DFT (r2SCAN) gives GdMnFeO5 in Pbam, no. 55 a density of 6.44 g/cm³, an energy above competing phases of -37 meV/atom and a cohesive energy of 5.80 eV/atom. DFT (r2SCAN) gives Ti4NbCN4 in P63mc, no. 186 a density of 5.95 g/cm³, an energy above competing phases of 19 meV/atom, a cohesive energy of 6.86 eV/atom and a states at Fermi level of 0.44 per eV per atom. DFT (r2SCAN) gives NH4LiSeO4 in Pna21, no. 33 a density of 2.40 g/cm³, an energy above competing phases of 144 meV/atom and a cohesive energy of 3.64 eV/atom. DFT (r2SCAN) gives Hf2TiPt3Zn3 in Cmcm a density of 13.25 g/cm³, an energy above competing phases of 11 meV/atom, a cohesive energy of 5.17 eV/atom and a states at Fermi level of 0.42 per eV per atom. DFT (r2SCAN) gives Tc3N in P-6m2, no. 187 a density of 10.68 g/cm³, a cohesive energy of 5.96 eV/atom and a states at Fermi level of 0.563 per eV per atom. DFT (r2SCAN) predicts that ordered BeTe0.5S0.5 in I-42d, no. 122 has a density of 4.06 g/cm³, an energy above competing phases of 72 meV/atom and a cohesive energy of 3.98 eV/atom. DFT (r2SCAN) predicts that Ir2B in P42/mnm has a density of 17.52 g/cm³, an energy above competing phases of 337 meV/atom, a cohesive energy of 6.68 eV/atom and a states at Fermi level of 0.80 per eV per atom. DFT (r2SCAN) gives In2AlS4 in Fd-3m, no. 227 a density of 4.19 g/cm³, an energy above competing phases of 128 meV/atom, a cohesive energy of 3.69 eV/atom and a states at Fermi level of 0.26 per eV per atom. DFT (r2SCAN) predicts that Mn3Ta2O8 in I41/a has a density of 7.04 g/cm³, an energy above competing phases of 22 meV/atom and a cohesive energy of 6.30 eV/atom. r2SCAN+U gives V2W2O11 in C2/m, no. 12 a density of 5.43 g/cm³ and an energy above competing phases of 21 meV/atom. r2SCAN+rVV10 predicts that CaIn2Se3 in P-3m1, no. 164 has a density of 5.52 g/cm³, an energy above competing phases of 128 meV/atom, a cohesive energy of 3.69 eV/atom and a states at Fermi level of 0.17 per eV per atom. optB86b-vdW gives PSe2 in P-3m1 a density of 4.88 g/cm³ and a states at Fermi level of 0.42 per eV per atom.